DFT results

diamond cubic silicon (Fd3̄m, cubic), substitutional Zn neighboring substitutional Sn, charge -1, spin 1/2, about C3v symmetry, nucleus: Si with 4 Si at 2.35 to 2.36 Å, 5.89 Å from the atom with the most spin, mean of 3 alike | r²SCAN on HSE06 geometries (remark: the isotropic part lacks core polarization) | isotropic HFCC of ²⁹Si -21.6 MHz | ²⁹Si anisotropic HFCC A_aniso (A∥ = A_iso + 2A_aniso) -4.04 MHz